Calculated properties

According to r2SCAN meta-GGA, cubic TiNiCuGa (F-43m) has a λ at the reflectance dip of 620 nm and a reflectivity at the dip wavelength of 41 %.

At the r2SCAN meta-GGA level, cubic CmO₂ (Fm-3m) shows a λ at the reflectance dip of 440 nm and a reflectivity at the dip wavelength of 8 %.

At the r2SCAN meta-GGA level, cubic HfTiRuRh (F-43m) shows a λ at the reflectance dip of 580 nm and a reflectivity at the dip wavelength of 42 %.

At the r2SCAN meta-GGA level, tetragonal YRu₂RhC (P4/mmm) shows a λ at the reflectance dip of 670 nm and a reflectivity at the dip wavelength of 46 %.

At the r2SCAN+rVV10 level, orthorhombic AgSe (Cmcm) shows a λ at the reflectance dip of 620 nm and a reflectivity at the dip wavelength of 20 %.

At the r2SCAN meta-GGA level, hexagonal ScRhZn (P-62m) shows a λ at the reflectance dip of 580 nm and a reflectivity at the dip wavelength of 44 %.

At the r2SCAN meta-GGA level, tetragonal ErCo₂Si₂ (I4/mmm) shows a λ at the reflectance dip of 480 nm and a reflectivity at the dip wavelength of 38 %.

At the r2SCAN meta-GGA level, cubic Sc₄AgAl₁₂ (Im-3m) shows a λ at the reflectance dip of 460 nm and a reflectivity at the dip wavelength of 54 %.

At the r2SCAN+rVV10 level, tetragonal CaZrSb (I4/mmm) shows a λ at the reflectance dip of 600 nm and a reflectivity at the dip wavelength of 33 %.

According to r2SCAN meta-GGA, tetragonal SrPd₄Zn₈ (I4/mmm) has a λ at the reflectance dip of 390 nm and a reflectivity at the dip wavelength of 47 %.

According to r2SCAN meta-GGA, Mg5InSn6 (Immm) has a λ at the reflectance dip of 420 nm and a reflectivity at the dip wavelength of 76 %.

According to r2SCAN+rVV10, tetragonal Y₅ZnTe₄ (I4/m) has a λ at the reflectance dip of 450 nm and a reflectivity at the dip wavelength of 25 %.

According to r2SCAN meta-GGA, C15 HfCo₂ has a λ at the reflectance dip of 740 nm and a reflectivity at the dip wavelength of 60 %.

According to r2SCAN meta-GGA, CsCl-type FeCo has a λ at the reflectance dip of 440 nm and a reflectivity at the dip wavelength of 49 %.

According to r2SCAN meta-GGA, tetragonal LaCuAsP (I4/mmm) has a λ at the reflectance dip of 510 nm and a reflectivity at the dip wavelength of 39 %.

At the r2SCAN meta-GGA level, CoBe12 (I4/mmm) shows a λ at the reflectance dip of 570 nm and a reflectivity at the dip wavelength of 46 %.

According to r2SCAN meta-GGA, cubic DyCu₄Au (F-43m) has a λ at the reflectance dip of 640 nm and a reflectivity at the dip wavelength of 39 %.

According to r2SCAN meta-GGA, cubic Ti₃SnH (Pm-3m) has a λ at the reflectance dip of 670 nm and a reflectivity at the dip wavelength of 49 %.

According to r2SCAN meta-GGA, cubic ZrIn₃ (Pm-3m) has a λ at the reflectance dip of 660 nm and a reflectivity at the dip wavelength of 53 %.

At the r2SCAN meta-GGA level, La2Pt4In3Si (P-4m2) shows a λ at the reflectance dip of 400 nm and a reflectivity at the dip wavelength of 37 %.

According to r2SCAN meta-GGA, cubic La₆FeSn₂ (Fm-3m) has a λ at the reflectance dip of 600 nm and a reflectivity at the dip wavelength of 47 %.

At the r2SCAN meta-GGA level, cubic Mn₂TiGa (Fm-3m) shows a λ at the reflectance dip of 420 nm and a reflectivity at the dip wavelength of 42 %.

According to r2SCAN meta-GGA, tetragonal La₂Pd₄GaP₃ (P-4m2) has a λ at the reflectance dip of 550 nm and a reflectivity at the dip wavelength of 38 %.

According to r2SCAN meta-GGA, tetragonal EuMnNH₂ (P4/mmm) has a λ at the reflectance dip of 660 nm and a reflectivity at the dip wavelength of 36 %.